DFT results

dried amorphous SiO2, with strained, exposed Si and 1.4 free OH per nm², O atom (in CH3O3S; bonded to S; one of 2 alike) of reacted MeSO3H (split into CH3O3S (on Si) and H (on O)), coverage 0.69 per nm² by r²SCAN on r²SCAN+rVV10 geometries (remark: one small patch, and a learned potential made the glass; the surface is metastable, as it has a lower form; other products may be lower) => initial-state Bader charge of O (no core hole) -1.31 e, Bader charge of O with the core hole (hole charge included) -0.72 e, number of electrons gained by the adsorbate on core-hole formation from Bader analysis, which overestimates the charge transfer 0.08, initial-state O 1s CLS range over like atoms (max − min) 0.13 eV
bare cubic TaN(100), distorted, surface Ta atom (bonded to 5 N, and to Cl of the adsorbate; 0.6 Å below the adsorbate-free surface's top heavy atom; one of 2 alike) beside reacted SiH2Cl2 (split into ClH2Si (on Ta) and Cl (on Ta)), coverage 0.65 per nm² by RPBE ΔSCF on r²SCAN+rVV10 geometries (remark: its lab check passed, but had no case like this; the thin slab distorts; the surface is metastable, as it has a lower form; the slab is probably too thin, so it may be 0.4 eV off; its calibration, in a metal, may not carry over; other products may be lower) => Ta 4f7/2 binding energy (referenced to the Fermi level, calibrated to one measured line) 23.81 eV
reaction H2* + O* → OH* + H* on Ru/Si-terminated CsCl-type RuSi(110) by optB88-vdW//rev-vdW-DF2 (remark: the same calculation in rev-vdW-DF2 missed its lab check) => activation energy relative to the separately adsorbed reactants 0.76 eV
AlN(0001), with NH2 on three in four of the top Al atoms and NH3 on the rest, carrying the product of N-H* + Mo(NtBu)2(NMe2)2 → N-Mo(NtBu)2(NMe2)* + HNMe2, reaction Mo(NtBu)2(NMe2)* + H2 → MoH(NtBu)2* + HNMe2, 1.00 nm² cell by HSE06-D3(BJ)//r²SCAN+rVV10 (remark: not checked against measurements; the adsorbed and transition states count from slightly different forms of the surface; the polar slab has an unscreened field; the precursor's own reaction is doubtful; the reference surface relaxed to a lower form) => transition-state energy relative to the adsorbed state 1.78 eV
SrTiO3 in the perovskite structure with 1 Ta and 1 N substituting for Ti and O, respectively, per 8 f.u., lowest arrangement found, stress-free, space group P1, pseudocubic axes a ≤ b ≤ c, single domain at 0 K and fixed strain by DFT (PBEsol) (remark: the same calculation in r2SCAN+rVV10 missed its lab check; a very soft mode makes the permittivity uncertain along one axis; the cell is polar, so this may be a frozen ferroelectric's response; omits the quantum motion that keeps real SrTiO3 non-polar) => smallest principal static dielectric constant εs,min 106, median eigenvalue of the static permittivity tensor εs 188, largest principal static dielectric constant 309
dimer-reconstructed Si(100)-(2×1) surface with each dimer atom capped by one H, etch step (*Si)2(*SiH)SiH + HCl(g) → (*Si)(*SiH)SiHCl + *SiH (HCl breaking the Si-Si back bond), 1.18 nm² cell by r²SCAN+rVV10 (remark: not checked against measurements) => E_ads of the reactant prior to reaction (more negative = stronger binding) -0.17 eV, reaction energy ΔEr from the isolated reactants to the product -0.22 eV
vapor-phase ligand metathesis of CuI with BH3 giving CuH and BH2I by CCSD(T)//ωB97X-D3(BJ) (remark: not checked against measurements) => enthalpy of reaction at 298 K 85.8 kJ mol⁻¹
aqueous cleavage of the Si-Cl bond of Si(OSiH3)(OH)2-Cl (a cluster model of SiO2 with leftover Cl) by water, 3 further explicit waters, in pure water, direct path with no adduct by r²SCAN-D4/SMD//B3LYP-D4 (remark: this method missed its lab check; the change with temperature is unreliable) => lg(k/s⁻¹) per bond from Eyring theory in pure H2O at 80 °C 5.8, lg(k/s⁻¹) per bond from Eyring theory in pure H2O at 160 °C 5.7